Q: What does HSE06 on r2SCAN geometries give for a Ga atom (neighbours O at 1.86, 1.87 and 1.87 Å; nearest metal In at 3.04 Å; 1.59 Å from the defect) with the most spin in its sphere at an O vacancy (charge +1; the missing O was bonded to 2 Ga and 1 Zn; nearest metals Ga at 1.6 Å, Zn at 2.2 Å, Ga at 2.7 Å, Zn at 2.9 Å and Ga at 3.4 Å) in amorphous multicomponent oxide with In, Ga and Zn cations in a mole ratio of 2:1:2 (remark: a learned potential made the glass; this form is never the stable one in HSE06)?
A: The integrated s spin density within the atom's PAW sphere is 0.125 electrons, the atomic p spin population (PAW sphere) is 0.120 electrons and the atomic d spin population ρd within the PAW radius is 0.006 electrons.

Q: What does hybrid DFT (HSE06) give for Pb on Zn's site in ZnInGaO4 (R3m) (remark: a charge may not be stable)?
A: The emission FWHM at room temperature for hole capture in charge state +1 is 0.65 eV.